Computed values

With r²SCAN, we obtain for Sc₃ZrSi₄ (space group Pmm2, no. 25) a formation energy per atom of -0.89 eV atom⁻¹.
Calculations on Cu2ZrCl6 (space group R-3) with r²SCAN yield a formation energy per atom of -1.42 eV atom⁻¹.
Calculations on Nb₂MoB₂ (space group P4/mbm, no. 127) with PBE yield a formation energy per atom of -0.67 eV atom⁻¹.
Calculations on LiEu₂CuN₂ (space group P4₂/mnm, no. 136) with r²SCAN yield a formation energy per atom of -0.77 eV atom⁻¹.
Calculations on VMo2C2 (space group C2/m) with r²SCAN yield a formation energy per atom of -0.30 eV atom⁻¹.
Calculations on caesium thorate (space group P6₃/mcm, no. 193) with r²SCAN yield a formation energy per atom of -2.58 eV atom⁻¹.
With r2SCAN+D4, we obtain for PNH₃Cl₃ (space group Pmn2₁, no. 31) a formation energy per atom of -0.61 eV atom⁻¹.
With r2SCAN+rVV10, we obtain for RbNaMn₂P₂ (space group P4mm, no. 99) a formation energy per atom of -0.66 eV atom⁻¹.
With r2SCAN+rVV10, we obtain for MoRe₂Se₄ (space group P-1, no. 2) a formation energy per atom of -0.55 eV atom⁻¹.
Calculations on ThRu2B2 (space group Fddd) with r²SCAN yield a formation energy per atom of -0.64 eV atom⁻¹.
Calculations on Na₂CdS₂ (space group P3₂21, no. 154) with r2SCAN+rVV10 yield a formation energy per atom of -1.04 eV atom⁻¹.
Calculations on NaMoS2 (space group C2/c) with r²SCAN yield a formation energy per atom of -1.01 eV atom⁻¹.
Calculations on GeSi₂As (space group P-3m1, no. 164) with r²SCAN yield a formation energy per atom of -0.02 eV atom⁻¹.
Calculations on TiFeCoSn (space group R-3m) with r²SCAN yield a formation energy per atom of -0.24 eV atom⁻¹.
Calculations on Co3Mn7O16 (space group Pm) with r2SCAN+U yield a formation energy per atom of -1.77 eV atom⁻¹.
With r²SCAN, we obtain for Ca₅Ni₂N₆ (space group I4/mmm, no. 139) a formation energy per atom of -0.75 eV atom⁻¹.